Calculated properties

AgZnInS3 [Cm] by phonons at Γ and the response to a field (r2SCAN+rVV10) -> static dielectric constant εs (AMSET input) 9.3, effective polar optical phonon energy 35 meV
Na2Sc(CO3)(PO4) [P21/m] by PBE0, of the electrons alone, at long wavelengths -> birefringence δ 0.044, refractive index 1.535
rhombohedral AlPSeZn [R3m] by r2SCAN+rVV10 -> largest eigenvalue of κ_lat (r2SCAN, phonon BTE, T = 300 K) 27.22 W m⁻¹ K⁻¹
RuCu2Al7 [P4/mnc], (102) surface by r2SCAN meta-GGA -> specific surface energy 1.55 J/m2
orthorhombic magnesium iron titanium oxide (MgFeTi4O10) [Amm2], (010)-oriented surface by r2SCAN meta-GGA -> specific surface energy 0.96 J/m2
pyrochlore La2Hf2O7 [Fd-3m], temperature: 300 by r2SCAN meta-GGA -> r2SCAN BTE lattice thermal conductivity along c at 300 K 2.96 W m⁻¹ K⁻¹, increase in κL from natural abundance to isotopically pure at 300 K in r2SCAN 0.07 %
monoclinic potassium thorium sulfide (K2ThS3) [C2/m], (131)-oriented surface by r2SCAN+rVV10 -> specific surface energy 0.50 J/m2
CaLu2O4 [Cmcm] by HSE06 hybrid DFT -> calculated smallest valence-to-conduction band separation at the same k-point 4.97 eV